First-principles data

- Bi$_4$Po$_3$S$_3$ (#160): r2SCAN+rVV10 shifted to the HSE06 gap theoretical E$_{onset}$ − E$_g$ 0.08 eV, direct-transition absorption onset at α = 10 × 10⁴ cm⁻¹ 1.32 eV, linear absorption coefficient (direct transitions, 589 nm) 58 per μm, ideal solar conversion efficiency of a 0.5 micron thick PV cell without phonon-assisted absorption 12.1 %
- RbK₂Ag₃P₂ (R3̄m, rhombohedral): r2SCAN+rVV10 shifted to the HSE06 gap theoretical E$_{onset}$ − E$_g$ 0.02 eV, direct-transition absorption onset at α = 10 × 10⁴ cm⁻¹ 2.31 eV, linear absorption coefficient (direct transitions, 589 nm) 5.7 per μm, ideal solar conversion efficiency of a 0.5 micron thick PV cell without phonon-assisted absorption 27.8 %
- AgIrTe2 (R-3m): r2SCAN shifted to the HSE06 gap + SOC theoretical E$_{onset}$ − E$_g$ 1.10 eV, direct-transition absorption onset at α = 10 × 10⁴ cm⁻¹ 1.74 eV, linear absorption coefficient (direct transitions, 589 nm) 21 per μm, ideal solar conversion efficiency of a 0.5 micron thick PV cell without phonon-assisted absorption 3.0 %
- BiAlSeCl$_4$ (#82): r2SCAN shifted to the HSE06 gap + SOC theoretical E$_{onset}$ − E$_g$ 0.54 eV, direct-transition absorption onset at α = 10 × 10⁴ cm⁻¹ 3.30 eV, linear absorption coefficient (direct transitions, 589 nm) 0.00 per μm, ideal solar conversion efficiency of a 0.5 micron thick PV cell without phonon-assisted absorption 8.6 %
- tetragonal Ru$_2$Si$_3$ (#116): r2SCAN shifted to the HSE06 gap theoretical E$_{onset}$ − E$_g$ 0.74 eV, direct-transition absorption onset at α = 10 × 10⁴ cm⁻¹ 1.78 eV, linear absorption coefficient (direct transitions, 589 nm) 26 per μm, ideal solar conversion efficiency of a 0.5 micron thick PV cell without phonon-assisted absorption 15.1 %
- Ba$_2$MgMo$_4$O$_{10}$(SeO$_3$)$_4$ (#1): r2SCAN+U shifted to the HSE06 gap theoretical E$_{onset}$ − E$_g$ 0.11 eV, direct-transition absorption onset at α = 10 × 10⁴ cm⁻¹ 4.33 eV, linear absorption coefficient (direct transitions, 589 nm) 0.00 per μm, ideal solar conversion efficiency of a 0.5 micron thick PV cell without phonon-assisted absorption 10.7 %
- BaSrZnSe3 (Pnma): r2SCAN+rVV10 shifted to the HSE06 gap theoretical E$_{onset}$ − E$_g$ 0.05 eV, direct-transition absorption onset at α = 10 × 10⁴ cm⁻¹ 3.49 eV, linear absorption coefficient (direct transitions, 589 nm) 0.00 per μm, ideal solar conversion efficiency of a 0.5 micron thick PV cell without phonon-assisted absorption 7.6 %
- W2MoTe4Se2 (P3m1): r2SCAN+rVV10 shifted to the HSE06 gap theoretical E$_{onset}$ − E$_g$ 0.71 eV, direct-transition absorption onset at α = 10 × 10⁴ cm⁻¹ 1.74 eV, linear absorption coefficient (direct transitions, 589 nm) 29 per μm, ideal solar conversion efficiency of a 0.5 micron thick PV cell without phonon-assisted absorption 13.0 %